{"compound": "monoclinic Li5TaO5", "space_group": "No. 12", "system": "-0.75% axial strain in the [100] direction", "method": "GGA-PBE", "d_max from O to its first coordination shell [Å]": 2.127, "average transverse strain [%]": 0.126}
{"compound": "HfTiO4", "space_group": "Pmmn", "method": "GGA-PBEsol", "d_max from O to its first coordination shell [Å]": 2.007}
{"compound": "orthorhombic KRb3Ni2O4", "space_group": "No. 38", "system": "biaxially strained by +1.2% in the (001) plane", "method": "GGA-PBE", "d_max from O to its first coordination shell [Å]": 1.702, "strain perpendicular to the (001) plane [%]": -0.516}
{"compound": "monoclinic In2GaAlO6", "space_group": "No. 8", "system": "+0.8% axial strain in the [010] direction", "method": "GGA-PBE", "d_max from O to its first coordination shell [Å]": 2.214, "average transverse strain [%]": -0.220}